Q: What does rev-vdW-DF2 give for molybdenum adatom on Si-terminated Mo3Si(110) bearing 17.7 preadsorbed Si atoms per square nanometre (slab cell with a surface area of 1.35 nm²) (remark: the surface itself rearranges; an adsorbed state may be short-lived; the search may have missed a lower arrangement of the layer)?
A: The net atoms-in-molecules (AIM) charge of the adsorbate is 0.16 e, the change in surface work function after adsorption is -0.09 eV and the maximum harmonic vibrational wavenumber of the adsorbate is 201 cm-1.

Q: What does rev-vdW-DF2 give for CH3CH2OH adsorbed on Mo(110) precovered with 2.7 CH2CHCH2 per nm² (1.12 nm² cell)?
A: The net atoms-in-molecules (AIM) charge of the adsorbate is -0.07 e, the change in surface work function after adsorption is -0.38 eV and the maximum harmonic vibrational wavenumber of the adsorbate is 3307 cm-1.

Task: estimate the rev-vdW-DF2 result for Zr(cyclo[CCHCHCHCH])(N(CH3)2)3 adsorbed on Al-terminated D023-ZrAl3(110).
Answer: net atoms-in-molecules (AIM) charge of the adsorbate -1.46 e, adsorbate-induced work function change, one adsorbate per 2.45 nm² -0.59 eV and maximum harmonic vibrational wavenumber of the adsorbate 3125 cm-1

Task: estimate the rev-vdW-DF2 result for IrCp adsorbed on Ir(100).
Answer: net atoms-in-molecules (AIM) charge of the adsorbate 0.28 e, adsorbate-induced work function change, one adsorbate per 1.19 nm² -1.14 eV and maximum harmonic vibrational wavenumber of the adsorbate 3164 cm-1

Q: What does rev-vdW-DF2 give for SiH3CH3 on the CH3-modified CoSi2(111) slab (silicon termination, initial CH3 surface density 5.4 per nm²) (slab cell with a surface area of 1.12 nm²) (remark: the surface itself rearranges)?
A: The net atoms-in-molecules (AIM) charge of the adsorbate is -0.02 e, the change in surface work function after adsorption is -0.05 eV and the maximum harmonic vibrational wavenumber of the adsorbate is 3023 cm-1.

Q: What does rev-vdW-DF2 give for SiFI2 on Si-terminated Mo5Si3(110)?
A: The net atoms-in-molecules (AIM) charge of the adsorbate is -0.45 e, the adsorbate-induced work function change, one adsorbate per 1.01 nm² is -0.35 eV and the maximum harmonic vibrational wavenumber of the adsorbate is 728 cm-1.

Task: estimate the rev-vdW-DF2 result for SiH4 adsorbed on Si-terminated NiSi2(111) precovered with 7.8 Cl per nm² (1.15 nm² cell).
Answer: net atoms-in-molecules (AIM) charge of the adsorbate 0.01 e, change in surface work function after adsorption 0.00 eV and maximum harmonic vibrational wavenumber of the adsorbate 2181 cm-1

Q: What does rev-vdW-DF2 give for Rh(CH3C(O)CHC(CH2)O)(acac)2 adsorbed on Rh(100) (acac: acetylacetonate)?
A: The net atoms-in-molecules (AIM) charge of the adsorbate is -1.36 e, the adsorbate-induced work function change, one adsorbate per 1.82 nm² is -1.02 eV and the maximum harmonic vibrational wavenumber of the adsorbate is 3081 cm-1.

Task: estimate the r²SCAN+rVV10 result for ZrCp(NMe2)3 adsorbed on bare bixbyite In2O3(111) (coverage 0.56 per nm², intact).
Answer: net QTAIM charge of the adsorbate 0.17 e and adsorption-induced vacuum level shift -0.75 eV

Q: What does rev-vdW-DF2 give for Al(N(CH3)2) adsorbed on Al-terminated NiAl(100)?
A: The net atoms-in-molecules (AIM) charge of the adsorbate is -0.47 e, the adsorbate-induced work function change, one adsorbate per 1.0 nm² is -0.52 eV and the maximum harmonic vibrational wavenumber of the adsorbate is 3000 cm-1.

Task: estimate the r²SCAN+rVV10 result for NH2* on m-ZrO2(001) fluorinated with 7.5 bridging F per nm² (coverage 0.93 × 10¹⁴ cm⁻², molecular state).
Answer: net QTAIM charge of the adsorbate 0.06 e, adsorption-induced vacuum level shift -0.68 eV and unsigned net spin moment of the adsorbate by Hirshfeld population analysis 0.92 μ_B

Task: estimate the rev-vdW-DF2 result for atomic I adsorbed on Ni/Si-terminated NiSi(111) precovered with 0.6 iPr-dad per nm² (1.54 nm² cell, iPr-dad: 1,4-diisopropyl-1,4-diazabutadiene).
Answer: net atoms-in-molecules (AIM) charge of the adsorbate -0.48 e, change in surface work function after adsorption 0.16 eV and maximum harmonic vibrational wavenumber of the adsorbate 125 cm-1

Q: What does rev-vdW-DF2 give for CCCC(C)O adsorbate on Al/Cu-terminated θ-phase CuAl2(101)?
A: The net atoms-in-molecules (AIM) charge of the adsorbate is -4.25 e, the adsorbate-induced work function change, one adsorbate per 1.41 nm² is 0.15 eV and the maximum harmonic vibrational wavenumber of the adsorbate is 1755 cm-1.

Q: What does rev-vdW-DF2 give for Hf(MeCp)2N adsorbed on Hf/N-terminated HfN(100) (remark: an adsorbate's ring lies on the surface, and has nearly left its metal)?
A: The net atoms-in-molecules (AIM) charge of the adsorbate is -1.37 e, the adsorbate-induced work function change, one adsorbate per 1.54 nm² is 0.08 eV and the maximum harmonic vibrational wavenumber of the adsorbate is 3132 cm-1.

Task: estimate the rev-vdW-DF2 result for SiCl3 adsorbed at 7.6 O nm⁻² precoverage on the Ni-terminated δ-Ni2Si(100) surface (axes b<a<c) (slab cell with a surface area of 1.05 nm²) (remark: the surface itself rearranges; the layer rearranges into a higher form than its reference, and a lower one may exist; the layer has a lower arrangement that the search missed; may include a further rebuilding of the surface).
Answer: net atoms-in-molecules (AIM) charge of the adsorbate 0.01 e, change in surface work function after adsorption 0.02 eV and maximum harmonic vibrational wavenumber of the adsorbate 535 cm-1

Task: estimate the r²SCAN+rVV10 result for SiMe3(NMe2) adsorbed on fluorinated α-Al2O3(0001), with 5.1 terminal F and 5.1 bridging F per nm² (coverage 0.73 × 10¹⁴ cm⁻², molecular state) (remark: a bond of the surface opens).
Answer: net QTAIM charge of the adsorbate 0.09 e and adsorption-induced vacuum level shift -1.76 eV

Q: What does rev-vdW-DF2 give for NH2 adsorbed on the (10-15) face of ruthenium with an existing adlayer of 1.8 EtCp/nm² (slab cell with a surface area of 1.69 nm²)?
A: The net atoms-in-molecules (AIM) charge of the adsorbate is -0.36 e, the change in surface work function after adsorption is -0.18 eV and the maximum harmonic vibrational wavenumber of the adsorbate is 3436 cm-1.

Task: estimate the rev-vdW-DF2 result for SiH3CH3 adsorbed on Si-terminated PtSi(011) (axes b < a < c) precovered with 4.4 PF3 per nm² (slab cell with a surface area of 1.58 nm²) (remark: the layer rearranges into a lower form than its reference; the search may have missed a lower arrangement of the layer).
Answer: net atoms-in-molecules (AIM) charge of the adsorbate 0.04 e, change in surface work function after adsorption -0.16 eV and maximum harmonic vibrational wavenumber of the adsorbate 3035 cm-1

Task: estimate the r²SCAN+rVV10 result for adsorbed triethylgallium on an adsorbate-free Ni(111) surface (coverage 1.20 × 10¹⁴ cm⁻², molecular state) (remark: at best metastable, as a reacted form is lower in r2SCAN+rVV10).
Answer: net QTAIM charge of the adsorbate -0.16 e, Φ(with adsorbate) − Φ(without adsorbate) -0.80 eV and unsigned net spin moment of the adsorbate by Hirshfeld population analysis 0.04 μ_B

Task: estimate the rev-vdW-DF2 result for H adatom on PF3-precovered (4.0 per nm²), Si-terminated tetragonal MoSi2(112) (slab cell with a surface area of 1.24 nm²) (remark: the surface itself rearranges; the layer rearranges into a lower form than its reference; an adsorbed state may be short-lived; the layer has a lower arrangement that the search missed; the search may have missed a lower arrangement of the layer).
Answer: net atoms-in-molecules (AIM) charge of the adsorbate -0.61 e, change in surface work function after adsorption 0.08 eV and maximum harmonic vibrational wavenumber of the adsorbate 2013 cm-1

Q: What does rev-vdW-DF2 give for IrCl(CO) adsorbate on the Si-terminated (011) surface of IrSi (axis setting b < a < c) precovered with 2.5 Cl atoms per nm² (slab cell with a surface area of 1.57 nm²) (remark: an adsorbed state may be short-lived)?
A: The net atoms-in-molecules (AIM) charge of the adsorbate is -0.69 e, the change in surface work function after adsorption is 0.15 eV and the maximum harmonic vibrational wavenumber of the adsorbate is 2006 cm-1.

Q: What does r²SCAN+rVV10 give for hexafluoroacetylacetone (enol) adsorbed on fluorinated rutile SnO2(110), with 4.7 terminal F and 4.7 bridging F per nm² (coverage 0.78 × 10¹⁴ cm⁻², molecular state) (remark: the gap nearly closes, so it's sensitive to the cell and method)?
A: The net QTAIM charge of the adsorbate is 0.03 e and the adsorption-induced vacuum level shift is -0.39 eV.

Q: What does rev-vdW-DF2 give for SiOCH(CH3)2(ads) on Ti5Si3(0001) with Si/Ti termination (remark: the program warned about an electronic state)?
A: The net atoms-in-molecules (AIM) charge of the adsorbate is -0.64 e, the adsorbate-induced work function change, one adsorbate per 1.44 nm² is -0.51 eV and the maximum harmonic vibrational wavenumber of the adsorbate is 3026 cm-1.

Q: What does r²SCAN+rVV10 give for HBr adsorbed on AlN(0001), with OH on three in four of the top Al atoms and H2O on the rest (coverage 1.00 per nm², intact) (remark: the slab has an unscreened polarization field; the surface is metastable, as it has a lower form; at best metastable, as a reacted form is lower in r2SCAN+rVV10)?
A: The net QTAIM charge of the adsorbate is -0.01 e and the adsorption-induced vacuum level shift is 0.25 eV.